{"compound": "monoclinic CrBiO₃", "space_group": "No. 15", "method": "r2SCAN+U", "hull distance [meV per atom]": 20, "ρ_calc [g/cm³]": 8.62, "formation enthalpy with spin-orbit coupling [eV atom⁻¹]": -1.762, "measured": "density = 8.715 g/cm³ (perovskite, from unit-cell volume)"}
{"compound": "monoclinic Nb₃O₇F", "space_group": "No. 8", "method": "r2SCAN meta-GGA", "hull distance [meV per atom]": 1, "cohesive energy (E_coh) [eV atom⁻¹]": 6.61, "ρ_calc [g/cm³]": 5.04, "measured": "Nb3O7F (orthorhombic, Cmmm): density = 4.37 g/cm³ (calculated from X-ray cell)"}
{"compound": "monoclinic Ge₃AsP₂", "space_group": "No. 12", "method": "r2SCAN+rVV10", "hull distance [meV per atom]": 1, "cohesive energy (E_coh) [eV atom⁻¹]": 3.75, "ρ_calc [g/cm³]": 4.41}
{"compound": "monoclinic Co₂SiP₄O₁₄", "space_group": "No. 15", "method": "r2SCAN+U", "hull distance [meV per atom]": 0.0, "ρ_calc [g/cm³]": 3.27}